Computed values

Task: estimate the HSE06 hybrid DFT result for mullite-type Bi2Al4O9.
Answer: calculated direct gap Eg^dir 4.04 eV

Q: What does HSE06 hybrid DFT give for rubidium niobium sulfide (RbNbS2) [P-6m2, hexagonal]?
A: The calculated direct gap Eg^dir is 1.46 eV.